First-principles data

rutile-type TiO2 with 2 Y and 1 W substituted on the Ti sublattice per 16-formula-unit cell (minimum-energy configuration among those examined, no residual stress, sp. gr. P1, rutile parent-cell axes (a ≤ b)) was studied in PBEsol on r²SCAN+rVV10 geometries (remark: not checked against measurements; the rutile cell can't hold a distortion that may lower it), where its mean Z*_aa(W) equals 8.41 e, its ⟨Z*_bb⟩ of W equals 8.28 e, its Born effective charge along c averaged over all W ions equals 8.44 e, its mean Z*_aa(O) equals -2.94 e, its ⟨Z*_bb⟩ of O equals -2.95 e and its Born effective charge along c averaged over all O ions equals -3.39 e.